Q: What does r2SCAN-L give for Sn substituting for P (site 1 of 2) in In6P2As3Sb (P3m1) (1 in 6)?
A: The N(E) within ~0.4 eV of EF is 0.454 states/eV per atom.

Task: estimate the DFT (PBEsol) result for a neutral vacancy on the Ti sublattice (site 3 of 3) in orthorhombic CrTi3Zr2N6 (Amm2, orthorhombic) (24-atom cell).
Answer: N(E) within ~0.4 eV of EF 0.345 states/eV per atom, spin polarization ratio near the Fermi energy 5.82 %, total magnetization of the cell 4.58 μB and largest on-site spin moment 2.042 μB